{"compound": "rutile O₂Sn", "space_group": "P4₂/mnm", "system": "Ag-for-Sn substitution, charge 0, spin 1/2, about C2h symmetry, nucleus: Sn with 6 O at 2.05 to 2.09 Å, 3.71 Å from the atom with the most spin, mean of 2 alike", "method": "HSE06", "remark": "the isotropic part lacks core polarization", "A(¹¹⁹Sn) principal value (smallest in magnitude) [MHz]": 12.0, "intermediate-magnitude principal component of the tin-119 hyperfine interaction [MHz]": 14.9, "largest-magnitude principal value of the ¹¹⁹Sn hyperfine tensor [MHz]": 15.5}